Computed values

compound & space group & case & method & remark & result \\
\hline
rutile-type iridium oxide & - & - & PBEsol & - & density of states within about 0.2 eV of the Fermi level 0.483 states/eV per atom \\
rhombohedral iron palladium (FePd) & R$\bar{3}$m & (11$\bar{2}$0) surface plane, d$_{slab}$ = 8.1 Å & PBEsol & - & density of states within about 0.2 eV of the Fermi level 0.887 states/eV per atom; spin polarisation near the Fermi level -67.60 %; largest spin moment on one atom 3.164 μB \\
TiTaGe2Si2 & F222 & - & LDA & - & density of states within about 0.2 eV of the Fermi level 0.299 states/eV per atom \\
trigonal SnSi$_2$Ge$_3$ & P3m1 & - & PBEsol & doubtful & density of states within about 0.2 eV of the Fermi level 0.062 states/eV per atom \\
Sc2Al & P63/mmc & - & PBE & - & density of states within about 0.2 eV of the Fermi level 1.238 states/eV per atom \\
rhombohedral silver (Ag) & R$\bar{3}$m & (11$\bar{2}$0) surface plane, d$_{slab}$ = 5.7 Å & SCC-DFTB (tight binding) & - & density of states within about 0.2 eV of the Fermi level 0.336 states/eV per atom \\
tetragonal Zn$_2$HfBa(110) slab & P4/mmm & d$_{slab}$ = 5.0 Å & PBE & doubtful & density of states within about 0.2 eV of the Fermi level 0.622 states/eV per atom \\
monoclinic GaTaAs & C2 & - & PBEsol & - & density of states within about 0.2 eV of the Fermi level 0.429 states/eV per atom \\